First-principles data

rVV10 predicts that monoclinic HgSbP [Cm] (uniaxial strain ∥ [010]: -0.8%) has a N(E) within ~0.2 eV of EF of 0.122 states/eV per atom, an elastic strain energy of 0.189 meV atom⁻¹ and a uniaxial normal stress (compression negative) of -0.348 GPa. PBEsol+SOC gives orthorhombic NiRhIrTa [Pmmm] a N(E) within ~0.2 eV of EF of 0.815 states/eV per atom. r2SCAN+D3(BJ) gives trigonal SiGe4C [P3m1] (P = 3 GPa) a N(E) within ~0.2 eV of EF of 0.070 states/eV per atom. OFR2 predicts that hexagonal AuYSi [P-6m2] has a N(E) within ~0.2 eV of EF of 0.538 states/eV per atom and a ⟨vF⟩ of 4.902 10⁵ m/s. PBEsol gives Ti6SiSn2 [P-62m] a N(E) within ~0.2 eV of EF of 0.540 states/eV per atom, a G_Hill of 62.52 GPa, a Young's modulus (Voigt–Reuss–Hill average) of 160.7 GPa, a C11 of 214.2 GPa, a C12 of 87.38 GPa and a C13 of 92.84 GPa. LDA predicts that tetragonal Fe3MoSi2 [P4/mmm] (uniaxial strain ∥ [001]: +0.8%) has a N(E) within ~0.2 eV of EF of 0.579 states/eV per atom, an elastic strain energy of 0.726 meV atom⁻¹ and a uniaxial normal stress (compression negative) of 2.533 GPa. SCAN gives cubic InZnAu [F-43m] a N(E) within ~0.2 eV of EF of 0.324 states/eV per atom and a ⟨vF⟩ of 13.00 10⁵ m/s. OFR2 predicts that Mo3Co2Ni [P-6m2] has a N(E) within ~0.2 eV of EF of 1.003 states/eV per atom, a spin polarization ratio near the Fermi energy of -12.03 % and a highest spin magnetic moment among all atomic sites of 0.611 Bohr magnetons. r2SCAN+rVV10 predicts that orthorhombic Sn3CuO4 [Amm2] (with the lattice vectors of CdSn3O4) has a N(E) within ~0.2 eV of EF of 0.242 states/eV per atom. LDA gives tetragonal InSe [I4/mmm] a N(E) within ~0.2 eV of EF of 0.304 states/eV per atom and a ⟨vF⟩ of 3.859 10⁵ m/s. BEEF-vdW predicts that tetragonal Au2NbCd [P4/mmm] has a N(E) within ~0.2 eV of EF of 0.658 states/eV per atom, a ⟨vF⟩ of 5.555 10⁵ m/s, a G_Hill of 36.66 GPa, a Young's modulus (Voigt–Reuss–Hill average) of 98.91 GPa, a C11 of 156.4 GPa and a C12 of 81.20 GPa. r2SCAN+rVV10+SOC predicts that TiIrAl3 [P3m1] has a N(E) within ~0.2 eV of EF of 0.527 states/eV per atom. BEEF-vdW gives monoclinic CdInAs2 [P2/m] a N(E) within ~0.2 eV of EF of 0.423 states/eV per atom and a ⟨vF⟩ of 6.573 10⁵ m/s. r2SCAN+D3(BJ) predicts that rhombohedral AlNb2C [R-3m] (biaxially strained by +1.5% in the (0001) plane) has a N(E) within ~0.2 eV of EF of 0.510 states/eV per atom, a ⟨vF⟩ of 4.492 10⁵ m/s, an elastic strain energy of 5.958 meV atom⁻¹ and an average of the two in-plane principal stresses (tension taken as positive) of 4.566 GPa. rev-vdW-DF2 gives orthorhombic ZrTiGe [Ima2] a N(E) within ~0.2 eV of EF of 0.551 states/eV per atom. PBEsol predicts that orthorhombic AlGaHfTi [Pmmm] has a N(E) within ~0.2 eV of EF of 0.724 states/eV per atom, a ⟨vF⟩ of 4.372 10⁵ m/s, a G_Hill of 68.65 GPa, a Young's modulus (Voigt–Reuss–Hill average) of 173.4 GPa, a νH of 0.263 and a longitudinal wave speed cL in a polycrystal of 5.158 km/s.